Ta(CH₃) surface species on an Al₃Ta(110) slab with aluminum termination; rev-vdW-DF2; nearest-neighbor distance from adsorbate Ta to surface Ta 2.61 Å; shortest Ta-Al distance (adsorbate Ta, surface Al) 2.73 Å; Ta–C bond length in the adsorbate 2.16 Å; d_max(C-H) within the adsorbate 1.11 Å